Calculated properties

The Si knock-on in silicon (Si) in Fd-3m (struck atom bonded to 4 Si, 144 atoms per cell, 0 K, momentum transfer along [-0.46 -1 -0.53], 60° off the direction to a bonded atom, Si lying 4.4 Å downrange at a lateral offset of 0.8 Å) was studied in r2SCAN molecular dynamics (remark: not checked against measurements; may be too low, as the damage wasn't relaxed), where its displacement threshold energy Ed for creating a stable defect of any kind equals 12.5 eV and its TDE for Frenkel pair production (PKA or any other atom) equals 12.5 eV.
Within r2SCAN molecular dynamics, the N knock-on in aluminum nitride (AlN) in P6_3mc (wurtzite phase, primary knock-on atom with 4 Al nearest neighbors, 192-atom simulation cell, T = 0 K, initial velocity along [0.45 -1 0.55 0.56], 32° from the vector to a nearest neighbor, aimed 1.0 Å wide of the Al atom 1.6 Å ahead) (remark: not checked against measurements) is found to have a displacement threshold energy Ed for creating a stable defect of any kind of 21.6 eV and a TDE for Frenkel pair production (PKA or any other atom) of 21.6 eV.